- Ti₃Zn [Pmm2], -1.5% biaxial strain in the (001) plane: WC electronic DOS in a window of about ±0.2 eV centered on the Fermi energy 1.067 states/eV per atom, ⟨vF⟩ 1.575 10⁵ m/s, strain energy 4.769 meV/atom, direction-averaged in-plane stress σip (positive for tension) -3.009 GPa
- AgAl [Cmmm]: LDA electronic DOS in a window of about ±0.2 eV centered on the Fermi energy 0.262 states/eV per atom, ⟨vF⟩ 10.59 10⁵ m/s
- SrNb₂C₂ [P2/m], -2% biaxial strain in the (010) plane: BLYP electronic DOS in a window of about ±0.2 eV centered on the Fermi energy 0.459 states/eV per atom, strain energy 12.35 meV/atom, direction-averaged in-plane stress σip (positive for tension) -5.562 GPa
- Al2B2N3Sb [P3m1]: revPBE electronic DOS in a window of about ±0.2 eV centered on the Fermi energy 0.200 states/eV per atom
- IrPd₂NiGe₂ [P4̄m2]: LDA electronic DOS in a window of about ±0.2 eV centered on the Fermi energy 0.392 states/eV per atom
- SnSb [Pmna], -2% biaxial strain in the (001) plane: PBE (remark: doubtful: the k-mesh, or the interpolation on it, may be too coarse) electronic DOS in a window of about ±0.2 eV centered on the Fermi energy 0.557 states/eV per atom
- HgGe₂SnTe₅ [P3m1]: r²SCAN+rVV10 electronic DOS in a window of about ±0.2 eV centered on the Fermi energy 0.517 states/eV per atom
- FeCo₂Ni [C2/m], +3% uniaxial strain along [010]: PBE electronic DOS in a window of about ±0.2 eV centered on the Fermi energy 1.073 states/eV per atom, ⟨vF⟩ 2.649 10⁵ m/s, spin polarization P close to the Fermi level -69.96 %, largest atomic spin magnetic moment 2.645 μB, strain energy 5.053 meV/atom, axial stress under uniaxial loading (tensile positive) 4.662 GPa